Computed values

compound; symmetry; functional; lattice constant a [Å]
PdAl2; Fm-3m; PBEsol; 5.8875